Simulation summary

* amorphous SiO₂ surface with an F coverage of 4.1 nm⁻², ligand transfer F* + NbCl5 → Cl* + NbFCl4, which hands Cl to a top Si atom (originally bonded to 3 O and 1 F), in-plane supercell area: 1.45 nm2: r²SCAN+rVV10 (remark: one patch of a glass that a learned potential made; the surface is metastable, as it has a lower form) zero-point correction to the activation barrier (from the adsorbed state) -0.01 eV, zero-point correction to the transition-state energy (relative to the separated reactants) 0.00 eV, zero-point correction to the adsorption energy before reaction 0.01 eV, zero-point correction to the reaction energy (from the separated reactants to the separated products) -0.02 eV